Simulation summary

Formula  Space group  Method  Volume per atom [Å3/atom]
TeSe  P1  r2SCAN+rVV10  30